Computed values

Within r2SCAN+rVV10, the removal of one surface atom as PtBr4(g) on initially bare Pt(111), after adsorbing 15.0 Br per nm² (0.80 nm² cell) (remark: not checked against measurements; a rebuilt layer, which a real surface needn't reach; an upper bound) is found to have an E_rem, lowest value among the sites found, any ligands sourced from the surface of 3.20 eV. A surface Si atom (bonded to 4 Ni and Si, and to O of the adsorbate; 0.1 Å above the adsorbate-free surface's top heavy atom; one of 2 alike) beside reacted O2 (split into 2 × O (on Si)) on pristine NiSi(010) in the Pnma setting with b as the smallest lattice parameter (areal coverage of 0.89 per square nanometer) was studied in r2SCAN ΔSCF on r2SCAN+rVV10 geometries (remark: its lab check passed, but had no case like this; the thin slab distorts; the surface is metastable, as it has a lower form; other products may be lower), where its Si 2p3/2 XPS peak position on a Fermi-referenced binding-energy scale calibrated with one measured line equals 99.84 eV, its Si 2p3/2 binding energy shift relative to the substrate peak equals 0.27 eV, its initial-state part of BE(Si 2p3/2) − BE(substrate Si 2p3/2) equals 0.11 eV and its final-state contribution to the Si 2p3/2 core-level shift relative to the substrate peak equals 0.16 eV. wurtzite Ga0.75Sc0.25N doped with 16.7% Lu on the cation sites (zero stress, one Ga28Sc12Lu8N48 special quasirandom structure (SQS)) was studied in r2SCAN+rVV10, where its mean Z* of Ga normal to the c axis equals 2.74 e, its average Born effective charge of Ga along the c axis equals 2.81 e, its mean Z* of Lu normal to the c axis equals 2.86 e, its average Born effective charge of Lu along the c axis equals 3.23 e, its mean Z* of Sc normal to the c axis equals 3.04 e and its average Born effective charge of Sc along the c axis equals 3.36 e. the gas-phase dissociative ionization e⁻ + LaCl2(NMe2) → LaCl(NMe2) + Cl⁺ + 2 e⁻ was studied in CCSD(T)//ωB97X-D3(BJ) (remark: not checked against measurements), where its thermochemical reaction threshold ΔE(0 K) equals 18.21 eV. Within ωB97M-V//PBE0-D3(BJ), the gas-phase reaction Rh(Me-amd)(C2H4)2 + NH3 → Rh(NH2)(C2H4)2 + HMe-amd (Me-amd: N,N'-dimethylacetamidinato) (remark: not checked against measurements) is found to have a ΔrH(298 K) of 128.4 kJ/mol, a ΔG_r at 298 K and 1 bar of 120 kJ/mol, a ΔG_r at 500 K and 1 bar of 111 kJ/mol and a ΔG_r at 700 K and 1 bar of 102 kJ/mol. Within scalar-relativistic r2SCAN, the chlorine–osmium neutral-atom pair in isolation (lowest-energy state found, μ > 0 for Os(δ+) polarity) is found to have a dipole moment at a separation of 0.3 Å of -2.74 D, a dipole moment at a separation of 0.35 Å of -3.76 D, a dipole moment at a separation of 0.4 Å of -2.75 D, a dipole moment at a separation of 0.45 Å of -2.51 D, a dipole moment at a separation of 0.5 Å of -2.26 D and a dipole moment at a separation of 0.6 Å of 0.28 D. electron-impact ion-pair formation from gas-phase TiCl(NH2)2 giving Ti(NH2)2⁺ and Cl⁻ was studied in PBE0-D3(BJ)//ωB97X-D3(BJ) (remark: not checked against measurements), where its thermochemical reaction threshold ΔE(0 K) equals 7.82 eV. Vacancies created by randomly removing Pt atoms in Pt1 Si1 [No. 62] (c = 6.0/100 per lattice site, or 12% relative to Pt sites only) was studied in DFT-PBEsol (remark: the perfect host distorts too), where its density of states at the Fermi level equals 0.24 states/(eV atom). A Mg_Si center in 4H-SiC (4H polytype, charge 0, spin 1, on the quasi-cubic site of Si, about Cs symmetry, nucleus: Si with 4 C at 1.85 to 1.90 Å, 3.76 Å from the atom with the most spin, mean of 2 alike) was studied in hybrid DFT (HSE06), where its Voronoi spin population of the atom equals 0.004 electrons, its N_s↑ − N_s↓ in the atom's PAW sphere equals -0.003 electrons, its p-projected spin magnetization within the atom's PAW sphere equals -0.001 electrons and its d-orbital spin population in the atom's PAW sphere equals 0.009 electrons. Sn-doped GaN (P63mc, 2.78% of Ga sites substituted, 1.2×10²¹ cm⁻³) (regularly spaced neutral dopants, constrained to the pristine r2SCAN cell, no SO coupling) was studied in TASK on r2SCAN geometries (remark: not checked against measurements), where its penetration of the Fermi level into the rigid conduction band of the undoped host filled with as many electrons equals 1.325 eV and its Fermi-level density of states N(E_F) for the same number of electrons in rigid host bands equals 2e+21 per eV per cm³. the reaction CCHCCH2O* + O* → CCHCCHO* + OH* on Ru(10-11) was studied in harmonic transition-state theory on r2SCAN+rVV10//rev-vdW-DF2 (remark: the same calculation in rev-vdW-DF2 missed its lab check on barriers), where its log10 of the forward rate constant in s⁻¹ at 200 °C, per site at unit coverages equals -2.7, its log10 of the forward rate constant in s⁻¹ at 300 °C, per site at unit coverages equals 0.1, its log10 of the forward rate constant in s⁻¹ at 400 °C, per site at unit coverages equals 2.1 and its lg(k_rev/s⁻¹) at 300 °C, site-normalised, unit coverages equals 0.3. Within LAK, TiB [Pnma] (r2SCAN structure, axes b < c < a) is found to have an areal ballistic conductance for transport normal to the (111) plane of 0.847 ×10¹⁵ S/m². Within ωB97X-D3(BJ), gaseous MnO3 (name: manganese trioxide) is found to have a centre-to-ligand Mn–O distance of 1.554 Å and an O–Mn–O valence angle of 120 deg. An In atom (bonded to 6 O at 2.11 to 2.32 Å) in amorphous indium gallium oxide with an atomic In:Ga ratio of 3:1 (sample 4, generated by quenching, no defect introduced) was studied in r2SCAN with semicore states (remark: such values missed their lab check, which had only other elements; a learned potential made the glass), where its indium-115 quadrupolar coupling C_Q equals 129 MHz. the strontium–molybdenum neutral-atom pair in isolation (for the lowest-energy unrestricted determinant found) was studied in scalar-relativistic Hartree-Fock (remark: unlike r2SCAN's), where its excess of α over β electrons at an interatomic distance of 2 Å equals 4, its excess of α over β electrons at an interatomic distance of 2.2 Å equals 6, its excess of α over β electrons at an interatomic distance of 2.4 Å equals 6 and its excess of α over β electrons at an interatomic distance of 2.6 Å equals 6. gaseous NiMe2(tmeda) (tmeda: tetramethylethylenediamine) was studied in PBE0-D3(BJ), where its singlet–triplet gap, E(triplet) − E(singlet) equals 31.5 kJ/mol. the complexation equilibrium [Pb(H2O)6]²⁺ + HPO4²⁻ ⇌ [Pb(HPO4)(H2O)3] + 3 H2O in water (ligand, in any protonation state: phosphate) was studied in ωB97M-V/SMD//B3LYP-D4 with no outer waters (remark: this method missed its lab check; the method's mean absolute error on like measurements is 8.1 log units), where its common logarithm of the equilibrium binding constant at 25 °C equals 15.4 and its standard Gibbs energy of reaction (Δ_rG°) at 25 °C equals -87.7 kJ/mol. gaseous [VBr4]2 was studied in PBE0-D3(BJ) (remark: a ground state's spin is unsure), where its E_BS − E_T (broken-symmetry singlet vs triplet) equals 0.1 kJ/mol. the gas-phase I-loss channel [RuI(CO)]⁺ → [Ru(CO)]⁺ + I was studied in ωB97M-V//ωB97X-D3(BJ) (remark: not checked against measurements), where its ΔE_diss(0 K) equals 1.67 eV. Within rev-vdW-DF2, atomic H adsorbed on Rh(111) precovered with 4.0 CO per nm² (1.01 nm² cell) is found to have a minimum adsorbate–surface H–Rh distance of 1.84 Å. the gas-phase dissociative ionization e⁻ + RhO2 → RhO⁺ + O + 2 e⁻ was studied in ωB97M-V//ωB97X-D3(BJ) (remark: not checked against measurements; unsure, as CCSD(T) disagrees), where its thermochemical reaction threshold ΔE(0 K) equals 12.33 eV. An O atom (neighbours In at 2.03 Å (which has 4 O), In at 2.15 Å (5 O), In at 2.36 Å (6 O); 1.37 Å from the defect) at an O vacancy (charge +2; the missing O was bonded to 3 In; nearest metals In at 2.1 Å, In at 2.3 Å, In at 2.5 Å, In at 2.9 Å and In at 3.4 Å) in amorphous phase of In-Ga-Zn-O with 10:1:1 cation stoichiometry (1 eV smearing, energy calibration from the experimental ZnO peak position) was studied in LAK with a full core hole on r2SCAN geometries (remark: not checked against measurements; a learned potential made the glass), where its X-ray absorption cross-section σ at O K-edge peak 1 of 3 equals 1.09 Mb, its oxygen K-edge photoabsorption cross section at peak 2 of 3 equals 0.52 Mb and its O K-edge XANES intensity at the top of peak 3 of 3 (as a cross section) equals 0.47 Mb. Within harmonic transition-state theory on optB88-vdW//rev-vdW-DF2, the reaction Al(dmap)(CH3)* → Al(dmap)* + CH3* on Cu(111) (dmap: 1-dimethylamino-2-propoxide) (remark: the same calculation in rev-vdW-DF2 missed its lab check on barriers) is found to have a log10 of the forward rate constant in s⁻¹ at 200 °C of 4.8, a log10 of the forward rate constant in s⁻¹ at 300 °C of 6.2, a log10 of the forward rate constant in s⁻¹ at 400 °C of 7.2 and a lg(k_rev/s⁻¹) at 300 °C, site-normalised, unit coverages of 10.8. Within DFT-PBEsol, Au1 In1 Li2 [No. 216] (after r2SCAN structural relaxation) is found to have a ⟨v_F⟩ of 10.9 ×10⁵ m/s.